| Crystal | Symmetry | Method | Result |
|---|---|---|---|
| La2PtO4 | Cmce, No. 64 | r2SCAN | band-gap shift per unit pressure 3.2 meV/GPa; calculated dE_g/d ln V -0.44 eV; calculated V(∂Eg^dir/∂V) -0.47 eV; bulk modulus −V(∂P/∂V) 137 GPa |
| CuGa3As2Te2 | P-4m2, No. 115 | r2SCAN+rVV10 | valence-band separation Ev1 − Ev2 0.00 eV |